According to GAM, the neutral point defect V_C (next to 6 Ti) in Al2TaTi5C4 (space group P-3m1) (48-atom simulation cell) has a density of states within about 0.4 eV of the Fermi energy of 0.397 states/eV per atom. According to TPSS, Cd2LaCa (space group Fm-3m) has a density of states within about 0.4 eV of the Fermi energy of 0.707 states/eV per atom. According to HSE, Ti6Si2C (space group P-62m) has a density of states within about 0.4 eV of the Fermi energy of 0.302 states/eV per atom. At the r2SCAN+rVV10 level, Ta2NbAl9 (space group I4/mmm) shows a density of states within about 0.4 eV of the Fermi energy of 0.158 states/eV per atom. According to rev-vdW-DF2, a neutral Al vacancy (4-fold site) in Al4Ta2C5 (space group C2/m) (33-atom cell) has a density of states within about 0.4 eV of the Fermi energy of 0.291 states/eV per atom. At the LDA level, Zn4CuIr3 (space group I4/mmm) shows a density of states within about 0.4 eV of the Fermi energy of 0.427 states/eV per atom. At the GGA-PBEsol level, the neutral point defect V_Au (site 2 of 2) in ZnAgAu2Sc2Mg2 (space group P-4m2) (32-atom simulation cell) shows a density of states within about 0.4 eV of the Fermi energy of 0.558 states/eV per atom. According to OFR2, W3NbS6Se2 (space group P-6m2) has a density of states within about 0.4 eV of the Fermi energy of 0.226 states/eV per atom.